DFT results

Calculations on an O atom (neighbours Ga at 1.84 Å (which has 4 O), Ga at 1.85 Å (4 O), Ga at 1.92 Å (5 O); 2.44 Å from the defect) at interstitial H (charge 0; as unbonded H; nearest metals Zn at 2.4 Å, Ga at 2.6 Å, Ga at 2.7 Å, Ga at 2.7 Å and Ga at 2.8 Å) in amorphous oxide of Ga and Zn in the atomic ratio 5:1 with LAK on r2SCAN geometries (remark: a learned potential made the glass; this form is never the stable one in HSE06) yield a s-like net spin within the atom's PAW radius of 0.004 electrons and an on-site p spin magnetisation within the PAW radius of 0.032 electrons.
Calculations on a Ga atom (neighbours O at 1.79, 1.83, 1.85 and 1.89 Å; nearest metal Ga at 2.90 Å; 4.58 Å from the defect) at an O vacancy holding one H (charge 0; as H on metal; the missing O was bonded to 1 Ga and 2 Zn; nearest metals Zn at 1.8 Å, Ga at 1.9 Å, Zn at 2.0 Å, Zn at 2.7 Å and Zn at 3.3 Å) in InGaZnO₄ in the amorphous state with HSE06 on r2SCAN geometries (remark: a learned potential made the glass; it may ionize in a larger cell; this form is never the stable one in HSE06) yield a s-like net spin within the atom's PAW radius of 0.006 electrons, an on-site p spin magnetisation within the PAW radius of 0.005 electrons and a d spin density integrated over the atom's PAW sphere of 0.001 electrons.
With LAK on r2SCAN geometries, we obtain for a Ga atom (neighbours O at 1.85, 1.89, 2.04 and 2.12 Å; H at 1.68 Å; nearest metal Zn at 2.92 Å; 1.68 Å from the defect) at an O vacancy holding one H (charge 0; as H on metal; the missing O was bonded to 1 Ga and 3 Zn; nearest metals Ga at 2.0 Å, Zn at 2.0 Å, Zn at 2.5 Å, Zn at 2.5 Å and Zn at 2.8 Å) in amorphous Ga-Zn oxide (Ga:Zn = 1:2) (remark: a learned potential made the glass; this form is never the stable one in HSE06) a s-like net spin within the atom's PAW radius of 0.002 electrons, an on-site p spin magnetisation within the PAW radius of 0.004 electrons and a d spin density integrated over the atom's PAW sphere of 0.001 electrons.
With HSE06 on r2SCAN geometries, we obtain for a Zn atom (neighbours O at 1.90 and 1.92 Å; H at 1.65 Å; nearest metal Ga at 2.57 Å; 1.56 Å from the defect) at an O vacancy holding one H (charge 0; as H on metal; the missing O was bonded to 1 Ga and 2 Zn; nearest metals Zn at 1.6 Å, Ga at 1.9 Å, Zn at 1.9 Å, Zn at 3.1 Å and Zn at 3.5 Å) in amorphous oxide of Ga and Zn in the atomic ratio 1:5 (remark: a learned potential made the glass; it may ionize in a larger cell; this form is never the stable one in HSE06) a s-like net spin within the atom's PAW radius of 0.005 electrons, an on-site p spin magnetisation within the PAW radius of 0.045 electrons and a d spin density integrated over the atom's PAW sphere of 0.024 electrons.
Calculations on a Ga atom (neighbours O at 1.83, 1.84, 1.86 and 1.95 Å; nearest metal Zn at 2.77 Å; 4.62 Å from the defect) at an O vacancy holding one H (charge 0; as H on metal; the missing O was bonded to 1 Ga and 2 Zn; nearest metals Ga at 1.7 Å, Zn at 2.0 Å, Zn at 2.1 Å, Ga at 2.9 Å and Zn at 3.3 Å) in amorphous oxide of Ga and Zn in the atomic ratio 1:1 with LAK on r2SCAN geometries (remark: a learned potential made the glass; it may ionize in a larger cell; this form is never the stable one in HSE06) yield a s-like net spin within the atom's PAW radius of 0.004 electrons, an on-site p spin magnetisation within the PAW radius of 0.002 electrons and a d spin density integrated over the atom's PAW sphere of 0.000 electrons.
With LAK on r2SCAN geometries, we obtain for an In atom (neighbours O at 2.09, 2.10, 2.10 and 2.25 Å; nearest metal Ga at 3.21 Å; 2.03 Å from the defect) with the most spin in its sphere at an O vacancy with one H 3.3 Å away (charge 0; as H on metal; the missing O was bonded to 2 In, 1 Ga and 1 Zn; the metals nearest to the vacant site are In at 1.9 Å, In at 2.0 Å, In at 2.6 Å, In at 2.8 Å and Ga at 3.4 Å) in a-In–Ga–Zn–O with cation ratio In:Ga:Zn = 2:3:1 (remark: a learned potential made the glass; this form is never the stable one in HSE06) a s-like net spin within the atom's PAW radius of 0.064 electrons, an on-site p spin magnetisation within the PAW radius of 0.039 electrons and a d spin density integrated over the atom's PAW sphere of 0.012 electrons.
Calculations on an O atom (neighbours Ga at 1.87 Å (which has 3 O), Zn at 1.92 Å (4 O), Zn at 2.04 Å (5 O), In at 2.43 Å (6 O); 2.78 Å from the defect) at an O vacancy holding one H (charge 0; as H on metal; the missing O was bonded to 1 In, 1 Ga and 1 Zn; nearest metals Zn at 1.7 Å, Ga at 1.8 Å, In at 2.3 Å, Zn at 3.4 Å and Zn at 3.5 Å) in amorphous In-Ga-Zn oxide (In:Ga:Zn = 5:1:6) with HSE06 on r2SCAN geometries (remark: a learned potential made the glass; it may ionize in a larger cell; this form is never the stable one in HSE06) yield a s-like net spin within the atom's PAW radius of 0.004 electrons and an on-site p spin magnetisation within the PAW radius of 0.052 electrons.
With r2SCAN, we obtain for an O atom (neighbours Ga at 1.88 Å (which has 4 O), Ga at 1.91 Å (3 O), Zn at 2.01 Å (4 O); 5.33 Å from the defect) at an O vacancy holding one H (charge 0; as H on metal; the missing O was bonded to 2 Ga and 1 Zn; nearest metals Ga at 1.5 Å, Zn at 2.0 Å, In at 3.0 Å, Zn at 3.2 Å and Zn at 3.3 Å) in a-In–Ga–Zn–O with cation ratio In:Ga:Zn = 1:1:2 (remark: a learned potential made the glass; this form is never the stable one in HSE06) a s-like net spin within the atom's PAW radius of 0.011 electrons and an on-site p spin magnetisation within the PAW radius of 0.047 electrons.
Calculations on an O atom (neighbours Zn at 1.93 Å (which has 3 O), Zn at 2.01 Å (5 O), In at 2.03 Å (4 O); 2.36 Å from the defect) at an O vacancy with one H 3.3 Å away (charge 0; as H on metal; the missing O was bonded to 4 Zn; the metals nearest to the vacant site are In at 1.8 Å, Zn at 2.0 Å, Zn at 2.1 Å, In at 2.5 Å and Zn at 3.4 Å) in amorphous oxide of In and Zn in the atomic ratio 1:5 with LAK on r2SCAN geometries (remark: a learned potential made the glass; it may ionize in a larger cell; this form is never the stable one in HSE06) yield a s-like net spin within the atom's PAW radius of 0.002 electrons and an on-site p spin magnetisation within the PAW radius of 0.075 electrons.
With r2SCAN, we obtain for a Zn atom (neighbours O at 1.90, 1.93 and 2.01 Å; nearest metal Ga at 3.18 Å; 2.15 Å from the defect) at an O vacancy holding one H (charge 0; as H on metal; the missing O was bonded to 1 In, 1 Ga and 1 Zn; nearest metals Ga at 1.8 Å, Zn at 2.2 Å, In at 2.5 Å, Zn at 3.2 Å and Ga at 3.2 Å) in a-In–Ga–Zn–O with cation ratio In:Ga:Zn = 1:2:1 (remark: a learned potential made the glass; this form is never the stable one in HSE06) a s-like net spin within the atom's PAW radius of 0.009 electrons, an on-site p spin magnetisation within the PAW radius of 0.014 electrons and a d spin density integrated over the atom's PAW sphere of 0.008 electrons.
With LAK on r2SCAN geometries, we obtain for an H atom (neighbours Ga at 1.62 Å (which has 2 O), In at 2.06 Å (5 O); nearest O at 2.36 and 2.48 Å) at an O vacancy with one H 2.8 Å away (charge 0; as H on metal; the missing O was bonded to 2 In and 1 Ga; the metals nearest to the vacant site are Ga at 1.8 Å, Ga at 2.3 Å, In at 2.4 Å, Zn at 2.5 Å and In at 2.9 Å) in a-In–Ga–Zn–O with cation ratio In:Ga:Zn = 4:2:3 (remark: a learned potential made the glass; it may ionize in a larger cell; this form is never the stable one in HSE06) a s-like net spin within the atom's PAW radius of 0.036 electrons.